DFT results

Q: What does DFT-HSE06 give for β-Sr2SiO4 (P21/c)?
A: The HSE06 conduction-band complexity factor is 1, the HSE06 conduction-band effective mass in the light-mass direction is 0.40 m_0, the me* (HSE06, heaviest direction) is 0.47 m_0, the smallest HSE06 direct gap between the first and second conduction bands near the band edge is 1.03 eV, the assured n-type complexity factor calculated with the HSE06 hybrid functional is 1 and the assured HSE06 electron DOS effective mass is 0.43 m_0.

Q: What does DFT-HSE06 give for LuGa(BO3)2 (R-3)?
A: The HSE06 conduction-band complexity factor is 1, the HSE06 conduction-band effective mass in the light-mass direction is 0.51 m_0, the me* (HSE06, heaviest direction) is 0.93 m_0, the smallest HSE06 direct gap between the first and second conduction bands near the band edge is 1.5 eV, the assured n-type complexity factor calculated with the HSE06 hybrid functional is 1 and the assured HSE06 electron DOS effective mass is 0.60 m_0.